With r2SCAN meta-GGA, we obtain for Ca2Rh4Ge3Sb in P-4m2 a C11 of 166 GPa, a C12 of 91.8 GPa, a C13 of 105 GPa, a C33 of 169 GPa, a C44 of 37.3 GPa and a C66 of 49.3 GPa.